gaseous CoOI2, name: diiodooxocobalt / B2GP-PLYP-D3(BJ)//ωB97X-D3(BJ) (remark: not checked against measurements; the double hybrid and the other functionals disagree; a ground state's spin is unsure; spin-contaminated; an electronic state is unsure) / ionization energy without geometry relaxation: 10.00 eV
bare Mo(110), reaction NH2* → NH* + H* (ligand's decomposition on a metal; following NH3 → NH2* + H), 1.12 nm² cell / RPBE//r²SCAN+rVV10 / activation energy Ea: 0.63 eV / reverse reaction barrier: 1.37 eV
melt-quenched amorphous InGaZnO4 (quench rate 3 K/ps), O atom (bonded to 1 In, 1 Ga and 1 Zn; 2.56 Å from the defect) at an O vacancy holding one H (charge +1; as H on metal; the missing O was bonded to 1 Ga and 2 Zn; nearest metals Ga at 1.5 Å, Zn at 2.0 Å, Zn at 2.6 Å, Ga at 2.9 Å and Ga at 2.9 Å) / LAK on r²SCAN geometries (remark: such values missed their lab check; a learned potential made the glass; includes a lasting rearrangement of the glass) / ¹⁷O quadrupole coupling constant (C_Q): 5.25 MHz
unsupported (011) nanosheet comprising 8 cationic layers of m-HfO2 (P21/c), O adatoms bound as peroxide, 3 per 37 Å² on each surface / r²SCAN+rVV10 (remark: not checked against measurements) / avg. bond length (cation layer no. 1 from the higher-vacuum-level surface): 2.120 angstrom / avg. bond length (cation layer no. 2 from the higher-vacuum-level surface): 2.121 angstrom / avg. bond length (cation layer no. 3 from the higher-vacuum-level surface): 2.128 angstrom / avg. bond length (cation layer no. 4 from the higher-vacuum-level surface): 2.125 angstrom / avg. bond length (cation layer no. 5 from the higher-vacuum-level surface): 2.124 angstrom / avg. bond length (cation layer no. 6 from the higher-vacuum-level surface): 2.133 angstrom
a 5-layer stack of MoS2 in AbA BaB CbC BaB AbA stacking, sites lettered from the bottom, anions in capitals / rev-vdW-DF2 (remark: not checked against measurements) / site-averaged electrostatic potential difference φ_2 − φ_1 (layers indexed bottom to top): 10.3 mV / site-averaged electrostatic potential difference φ_3 − φ_2 (layers indexed bottom to top): 62.3 mV / site-averaged electrostatic potential difference φ_4 − φ_3 (layers indexed bottom to top): -62.3 mV / site-averaged electrostatic potential difference φ_5 − φ_4 (layers indexed bottom to top): -10.3 mV
amorphous SiO2 with 4.1 OH per nm², reaction [C5H15N2Si]* + Ru(tmm)(CO)3 → [C5H15N2Si]Ru(tmm)(CO)2* + CO (Ru(tmm)(CO)3 = tricarbonyl(trimethylenemethane)ruthenium) at a full inhibitor layer of tris(dimethylamino)(methyl)silane (bound by SiMe(NMe2)3 + H* → SiC5H15N2* + C2H7N; 1.4 per nm²), 1.45 nm² cell / ωB97M-V//r²SCAN+rVV10 (remark: not checked against measurements; an unconfirmed saddle; one patch of a glass that a learned potential made; the slab has a lower form) / apparent activation energy relative to the separated reactants: 1.25 eV / Ea from the adsorbed state: 1.94 eV
the reaction CHC(CF3)O* → CHC(CF2)O* + F* on Cu(111) / optB88-vdW//rev-vdW-DF2 (remark: the same calculation in rev-vdW-DF2 missed its lab check) / activation barrier relative to the adsorbed reactant: 0.93 eV
alpha-Al2O3 (R-3c), Ge on Al's site, charge -1 / HSE06 (partly with r²SCAN force constants) + T-matrix (remark: not checked against measurements; the defect's scattering is probably a little low; a weak resonance can come from the cell's size) / ν_res for phonon scattering: 4.0 THz